Relaxed structures from a DFT study of NH3 adsorbed on Ru/Si-terminated CsCl-type RuSi(110) precovered with 10.3 Si per nm²

They can include metastable forms and reference structures, such as a clean host or a free molecule. Learned potentials proposed many of the starting structures, and made any amorphous part.

A slab (H3NRu32Si42), relaxed in rev-vdW-DF2 with the first 32 atoms held:
78
Lattice="10.1525 0 0 -3.3842 9.5719 0 0 0 22.5" pbc="T T F"
Ru 0.846 1.196 6
Si 3.384 1.196 6
Ru 5.922 1.196 6
Si 8.46 1.196 6
Si 0 3.59 6
Ru 2.538 3.59 6
Si 5.076 3.59 6
Ru 7.614 3.59 6
Ru -0.846 5.982 6
Si 1.692 5.982 6
Ru 4.23 5.982 6
Si 6.768 5.982 6
Si -1.692 8.375 6
Ru 0.846 8.375 6
Si 3.384 8.375 6
Ru 5.922 8.375 6
Si 0 0 8.072
Ru 2.538 0 8.072
Si 5.076 0 8.072
Ru 7.614 0 8.072
Ru -0.846 2.393 8.072
Si 1.692 2.393 8.072
Ru 4.23 2.393 8.072
Si 6.768 2.393 8.072
Si -1.692 4.786 8.072
Ru 0.846 4.786 8.072
Si 3.384 4.786 8.072
Ru 5.922 4.786 8.072
Ru -2.538 7.179 8.072
Si 0 7.179 8.072
Ru 2.538 7.179 8.072
Si 5.076 7.179 8.072
Ru 0.848 1.192 10.127
Si 0.018 3.569 10.145
Ru 2.539 3.603 10.118
Ru 7.622 3.581 10.145
Ru -0.844 5.968 10.148
Ru 0.846 8.393 10.135
Ru 5.928 8.359 10.129
Si 3.372 1.232 10.16
Ru 5.923 1.199 10.154
Si 8.473 1.171 10.162
Si 5.07 3.609 10.154
Si 1.713 5.978 10.172
Ru 4.22 5.992 10.158
Si 6.746 5.986 10.167
Si -1.723 8.388 10.153
Si 3.403 8.366 10.151
Si -0.038 7.261 12.043
Si 6.784 2.41 12.142
Si 8.439 4.756 12.142
Si 1.675 9.559 12.143
Ru 2.501 0.049 12.239
Ru -0.804 2.34 12.224
Si 1.719 2.425 12.232
Ru 4.193 2.464 12.198
Ru 0.894 4.736 12.214
Ru 7.585 7.207 12.232
Ru 4.259 9.497 12.198
Si 6.74 9.531 12.231
Si 3.4 4.804 12.278
Ru 5.901 4.825 12.259
Ru 2.521 7.13 12.298
Si 5.061 7.163 12.324
Si 0.924 6.32 14.06
Si 4.248 1.007 14.211
Si 7.592 1.414 14.224
Si -0.582 4.263 14.222
Si 5.719 3.125 14.28
Si 7.391 5.52 14.293
Si -1.187 7.602 14.261
Si 2.76 8.925 14.278
Si -0.271 1.933 14.637
Si 1.996 0.386 14.666
H 2.562 5.295 15.657
N 1.894 6.073 15.755
H 2.432 6.954 15.904
H 1.281 5.886 16.558

A slab (H3NRu32Si42), relaxed in rev-vdW-DF2 with the first 32 atoms held:
78
Lattice="10.1525 0 0 -3.3842 9.5719 0 0 0 22.5" pbc="T T F"
Ru 0.846 1.196 6
Si 3.384 1.196 6
Ru 5.922 1.196 6
Si 8.46 1.196 6
Si 0 3.59 6
Ru 2.538 3.59 6
Si 5.076 3.59 6
Ru 7.614 3.59 6
Ru -0.846 5.982 6
Si 1.692 5.982 6
Ru 4.23 5.982 6
Si 6.768 5.982 6
Si -1.692 8.375 6
Ru 0.846 8.375 6
Si 3.384 8.375 6
Ru 5.922 8.375 6
Si 0 0 8.072
Ru 2.538 0 8.072
Si 5.076 0 8.072
Ru 7.614 0 8.072
Ru -0.846 2.393 8.072
Si 1.692 2.393 8.072
Ru 4.23 2.393 8.072
Si 6.768 2.393 8.072
Si -1.692 4.786 8.072
Ru 0.846 4.786 8.072
Si 3.384 4.786 8.072
Ru 5.922 4.786 8.072
Ru -2.538 7.179 8.072
Si 0 7.179 8.072
Ru 2.538 7.179 8.072
Si 5.076 7.179 8.072
Ru 0.845 1.196 10.119
Ru 2.534 3.58 10.073
Ru 4.244 6 10.102
Ru 0.842 8.38 10.15
Ru 5.92 8.374 10.105
Si 3.379 1.236 10.169
Ru 5.916 1.205 10.161
Si 8.482 1.173 10.155
Si 0.039 3.596 10.168
Si 5.038 3.636 10.201
Ru 7.62 3.588 10.151
Ru -0.837 5.98 10.158
Si 1.749 5.962 10.199
Si 6.739 5.98 10.16
Si 3.391 8.347 10.16
Si -1.721 8.388 10.154
Si 6.819 2.387 12.123
Si 8.456 4.765 12.133
Si -0.025 7.223 12.122
Si 1.675 9.555 12.135
Ru 2.494 0.053 12.223
Ru -0.782 2.367 12.226
Si 1.746 2.469 12.195
Ru 4.182 2.491 12.234
Ru 0.954 4.77 12.225
Ru 7.54 7.211 12.186
Ru 4.283 9.513 12.191
Si 6.752 9.548 12.192
Ru 5.865 4.816 12.286
Ru 2.585 7.131 12.28
Si 5.033 7.118 12.273
Si 3.423 4.841 12.98
Si 4.232 0.979 14.203
Si 7.677 1.347 14.213
Si -0.483 4.324 14.203
Si -1.286 7.672 14.212
Si 5.823 3.008 14.26
Si 7.446 5.551 14.259
Si 0.908 6.485 14.251
Si 2.751 8.868 14.265
Si 1.955 0.434 14.629
Si -0.228 1.995 14.629
N 3.435 4.881 14.985
H 4.23 4.307 15.339
H 3.546 5.849 15.316
H 2.554 4.521 15.376

A slab (H3NRu32Si42), relaxed in rev-vdW-DF2 with the first 32 atoms held:
78
Lattice="10.1525 0 0 -3.3842 9.5719 0 0 0 22.5" pbc="T T F"
Ru 0.846 1.196 6
Si 3.384 1.196 6
Ru 5.922 1.196 6
Si 8.46 1.196 6
Si 0 3.59 6
Ru 2.538 3.59 6
Si 5.076 3.59 6
Ru 7.614 3.59 6
Ru -0.846 5.982 6
Si 1.692 5.982 6
Ru 4.23 5.982 6
Si 6.768 5.982 6
Si -1.692 8.375 6
Ru 0.846 8.375 6
Si 3.384 8.375 6
Ru 5.922 8.375 6
Si 0 0 8.072
Ru 2.538 0 8.072
Si 5.076 0 8.072
Ru 7.614 0 8.072
Ru -0.846 2.393 8.072
Si 1.692 2.393 8.072
Ru 4.23 2.393 8.072
Si 6.768 2.393 8.072
Si -1.692 4.786 8.072
Ru 0.846 4.786 8.072
Si 3.384 4.786 8.072
Ru 5.922 4.786 8.072
Ru -2.538 7.179 8.072
Si 0 7.179 8.072
Ru 2.538 7.179 8.072
Si 5.076 7.179 8.072
Ru 0.848 1.192 10.127
Si 0.018 3.569 10.145
Ru 2.539 3.603 10.118
Ru 7.621 3.58 10.146
Ru -0.844 5.968 10.148
Ru 0.846 8.393 10.135
Ru 5.928 8.359 10.129
Si 3.371 1.232 10.16
Ru 5.923 1.199 10.154
Si 8.472 1.171 10.162
Si 5.07 3.609 10.154
Si 1.713 5.978 10.172
Ru 4.22 5.992 10.158
Si 6.746 5.986 10.167
Si -1.723 8.388 10.153
Si 3.403 8.366 10.151
Si -0.04 7.262 12.043
Si 6.784 2.41 12.142
Si 8.439 4.756 12.141
Si 1.675 9.559 12.143
Ru 2.501 0.049 12.239
Ru -0.804 2.34 12.224
Si 1.719 2.425 12.232
Ru 4.193 2.464 12.198
Ru 0.893 4.736 12.214
Ru 7.585 7.207 12.232
Ru 4.259 9.496 12.198
Si 6.74 9.53 12.231
Si 3.4 4.804 12.279
Ru 5.902 4.825 12.259
Ru 2.521 7.13 12.298
Si 5.06 7.162 12.325
Si 0.922 6.322 14.057
Si 4.248 1.006 14.21
Si 7.592 1.413 14.225
Si -0.583 4.262 14.221
Si 5.718 3.124 14.281
Si 7.39 5.519 14.293
Si -1.189 7.601 14.262
Si 2.759 8.924 14.278
Si -0.272 1.932 14.638
Si 1.995 0.386 14.665
H 2.55 5.298 15.662
N 1.882 6.076 15.756
H 2.419 6.957 15.909
H 1.262 5.888 16.555
